{"compound": "CrAg3S4", "space_group": "Fmm2", "method": "HSE06", "net magnetization [μ_B/atom]": 0.13}
{"compound": "BaCuO2 (barium cuprate)", "space_group": "#11", "method": "r²SCAN", "theoretical energy gap [eV]": 0.00}
{"compound": "Nb2Mo3Se10", "space_group": "#8", "system": "two-dimensional (2D) nanosheet, 1-layer-thick film", "method": "rev-vdW-DF2", "ionization energy [eV]": 5.54}
{"compound": "RbTlI2", "space_group": "#160", "method": "MACE-MPA-0 (machine-learned potential)", "incompressibility [GPa]": 12}
{"compound": "WTa4Nb2", "space_group": "#8", "method": "r²SCAN", "calculated density [g cm⁻³]": 14.65, "⟨dNN⟩ [Å]": 2.805, "unit-cell edge length a [Å]": 18.82, "lattice constant b [Å]": 4.627, "lattice constant c [Å]": 2.862, "angle between the a and c axes of the conventional cell [degrees]": 96.02}
{"compound": "ScPt5P", "space_group": "#123", "method": "r²SCAN", "unit-cell edge length a [Å]": 3.965, "lattice constant c [Å]": 6.919}
{"compound": "CaCo4In6(100)", "space_group": "#121", "system": "film thickness 9.9 Å", "method": "PBEsol", "work function [eV]": 4.08}
{"compound": "Pd4Al(001)", "space_group": "#198", "system": "film thickness 9.9 Å", "method": "EAM (force field)", "γ_surf [J/m²]": 1.52}
{"compound": "Tc2P3(100)", "space_group": "#12", "system": "film thickness 10.2 Å", "method": "vdW-DF2", "density of electronic states g(E) within roughly 0.2 eV on either side of the Fermi level [states/eV per atom]": 0.565}
{"compound": "L21 TiCu2In", "system": "neutral Cu antisite on the In site (Cu(In)), 32-atom supercell, referenced to the pure elements", "method": "PBEsol", "formation energy E_f [eV]": 0.13}
{"compound": "AgScCdAl", "space_group": "#47", "method": "r²SCAN", "density of electronic states g(E) within roughly 0.4 eV on either side of the Fermi level [states/eV per atom]": 0.613}
{"compound": "Mg2Ir5GaB2", "space_group": "#127", "method": "PBEsol", "density of electronic states g(E) within roughly 0.4 eV on either side of the Fermi level [states/eV per atom]": 0.304}